r2SCAN gives Ir-193 Moessbauer spectrometry of Ti2V2Ir (space group I4/mmm) an Ir isomer shift δ (vs. Ir metal) of 1.36 mm/s. r2SCAN gives Ir-193 Moessbauer spectrometry of SrTiIr (space group P4/nmm) an Ir isomer shift δ (vs. Ir metal) of 2.95 mm/s. r2SCAN gives the 193Ir Mössbauer spectrum of Hf4MnIr2 (space group R-3m) an Ir isomer shift δ (vs. Ir metal) of 2.33 mm/s. r2SCAN gives Ir-193 Moessbauer spectrometry of Nb2MoIr (space group P4/mmm) an Ir isomer shift δ (vs. Ir metal) of 1.45 mm/s. r2SCAN gives Ir-193 Moessbauer spectrometry of SrLa2MgIr (space group P4/mmm) an Ir isomer shift δ (vs. Ir metal) of 3.10 mm/s. r2SCAN predicts that the 193Ir Mössbauer spectrum of TaMoIr2 (space group P4/mmm) has an Ir isomer shift δ (vs. Ir metal) of 0.95 mm/s. r2SCAN gives Ir-193 Moessbauer spectrometry of Mg3Ir2PtIn3 (space group P-62m) an Ir isomer shift δ (vs. Ir metal) of -0.69 mm/s. r2SCAN predicts that Ir-193 Moessbauer spectrometry of SrIrPdSn2 (space group P4/nmm) has an Ir isomer shift δ (vs. Ir metal) of 0.28 mm/s.